[PBE0-D3(BJ)/SMD//B3LYP-D4] the aqueous cleavage of the Ge-Si bond of Ge(SiH3)(OH)2-SiH3 (a cluster model of SiGe) by HF, 6 further explicit waters, etchant at 1 mol/L, associative path (remark: this method missed its lab check): Gibbs free energy of the reactant complex relative to the separated reactants at 25 °C = 11.5 kJ mol⁻¹, ΔG of TS1 for Ge-F bond formation at 25 °C with respect to the separate reactants = 51.5 kJ mol⁻¹, relative Gibbs energy of intermediate 1 (adduct, 25 °C, separated reactants = 0) = 44.3 kJ mol⁻¹, G(TS2) − G(separated reactants) for the Ge–Si bond-breaking step at 25 °C = 139.9 kJ mol⁻¹, Gibbs free energy change at 25 °C from the separated reactants to the second intermediate, with the bond broken and a new group bonded to the central atom = 135.0 kJ mol⁻¹, G(TS3, 2 H transfers) − ΣG(isolated reactants) at 25 °C = 140.0 kJ mol⁻¹
[DLPNO-CCSD(T)/CBS//B3LYP-D4 plus ωB97M-V/SMD solvation] wet-etch step hydrolysing the Ge-H bond of GeH2(SiH3)-H (SiGe cluster model) with acid H3O⁺ in water, direct reaction in 1 M etchant without forming an adduct, 3 extra explicit solvent waters (remark: this method missed its lab check): Gibbs free energy of the reactant complex relative to the separated reactants at 25 °C = 36.0 kJ mol⁻¹, G(TS) − ΣG(isolated reactants) at 25 °C for Ge–O formation and Ge–H scission with transfer of 2 H = 157.5 kJ mol⁻¹, product-complex free energy at 25 °C, referenced to the free reactants = 32.7 kJ mol⁻¹
[LC-ωPBE-D3(BJ)/SMD//B3LYP-D4] the aqueous cleavage of the In-N bond of In(OH)2(H2O)-NH2 (a cluster model of InN) by HCl, 3 further explicit waters, etchant at 1 mol/L, its parts already together, a path on which the metal first binds the new group (remark: this method missed its lab check; includes the metal's uptake of water; the metal may hold too few waters): Gibbs free energy of the reactant complex relative to the separated reactants at 25 °C = -52.7 kJ mol⁻¹, ΔG of TS1 for In-Cl bond formation at 25 °C with respect to the separate reactants = -31.2 kJ mol⁻¹, Gibbs energy with respect to the infinitely separated reactants of the intermediate with the bond intact and a new group other than water coordinated to the metal at 25 °C = -74.3 kJ mol⁻¹, G(TS2) − G(separated reactants) for the In–N bond-breaking step at 25 °C = -23.4 kJ mol⁻¹, product-complex free energy at 25 °C, referenced to the free reactants = -51.0 kJ mol⁻¹
[PBE0-D3(BJ)/SMD//B3LYP-D4] reaction of InCl2(H2O)–NHIn(OH)2(H2O) (model compound for InN) with HF and the H3O⁺ ion that cleaves the In–N linkage in water, 3 extra explicit H2O, [preassociated etchant] = 1 M, via initial coordination of the entering group to the metal (remark: this method missed its lab check; includes the metal's uptake of water; the metal may hold too few waters; forms with a further bridge, which can be much lower, were left out): Gibbs free energy of the reactant complex relative to the separated reactants at 25 °C = -80.0 kJ mol⁻¹, ΔG of TS1 for In-F bond formation at 25 °C with respect to the separate reactants = -60.2 kJ mol⁻¹, Gibbs energy with respect to the infinitely separated reactants of the intermediate with the bond intact and a new group other than water coordinated to the metal at 25 °C = -83.3 kJ mol⁻¹, ΔG(separated reactants → TS2) for In–N bond cleavage with transfer of hydrogen at 25 °C = -14.6 kJ mol⁻¹
[ωB97M-V/SMD//B3LYP-D4] aqueous cleavage of the Si-Cl bond of Si(OSiH3)(OH)2-Cl (a cluster model of SiO2 with leftover Cl) by HF, 1 M etchant, 3 more waters treated explicitly, associative channel (remark: this method missed its lab check): Gibbs free energy of the reactant complex relative to the separated reactants at 25 °C = 17.1 kJ mol⁻¹
[LC-ωPBE-D3(BJ)/SMD//B3LYP-D4] Ge–O bond cleavage in Ge(OH)3-OGe(OH)3 (a cluster model of GeO2) by H3PO4 in aqueous solution, 1 M etchant, 4 more waters treated explicitly, associative channel (remark: this method missed its lab check): Gibbs free energy of the reactant complex relative to the separated reactants at 25 °C = 8.7 kJ mol⁻¹, ΔG of TS1 for Ge-O bond formation at 25 °C with respect to the separate reactants = 35.5 kJ mol⁻¹, relative Gibbs energy of intermediate 1 (adduct, 25 °C, separated reactants = 0) = 21.0 kJ mol⁻¹, ΔG(separated reactants → TS2) at 25 °C (H transfer) = 29.5 kJ mol⁻¹, ΔG of the second intermediate vs. separated reactants (adduct, 25 °C) = 26.8 kJ mol⁻¹, free energy at 25 °C of the third activated complex (cleavage of the Ge-O bond) with the separated reactants taken as zero = 30.7 kJ mol⁻¹
[ωB97M-V/SMD//B3LYP-D4] the aqueous cleavage of the Si-O bond of Si(OSiH3)2(OH)-OH (a cluster model of SiO2) by HF with H3PO4, 3 further explicit waters, etchant at 1 mol/L, its parts already together, associative path (remark: this method missed its lab check): Gibbs free energy of the reactant complex relative to the separated reactants at 25 °C = 33.7 kJ mol⁻¹, Gibbs free energy of the first transition state (Si-F bond formation and H transfer) relative to the separated reactants at 25 °C = 59.5 kJ mol⁻¹, relative Gibbs energy of intermediate 1 (adduct, 25 °C, separated reactants = 0) = 37.5 kJ mol⁻¹, ΔG of the second intermediate vs. separated reactants (adduct, 25 °C) = 35.4 kJ mol⁻¹, free energy at 25 °C of the third activated complex (cleavage of the Si-O bond) with the separated reactants taken as zero = 50.0 kJ mol⁻¹, product-complex free energy at 25 °C, referenced to the free reactants = 6.4 kJ mol⁻¹
[LC-ωPBE-D3(BJ)/SMD//B3LYP-D4] the aqueous oxidation of the Si-Si bond of SiH(SiH3)(OH)-SiH3 (a cluster model of silicon) by H2O2 with HF, 3 further explicit waters, etchant at 1 mol/L, its parts already together, one-step oxidation (remark: this method missed its lab check): Gibbs free energy of the reactant complex relative to the separated reactants at 25 °C = 16.6 kJ mol⁻¹, Gibbs energy of the transition state relative to the separated reactants (2 Si-O bonds form, Si-Si breaks, O-O breaks and 3 H transfers, 25 °C) = 114.6 kJ mol⁻¹, product-complex free energy at 25 °C, referenced to the free reactants = -505.3 kJ mol⁻¹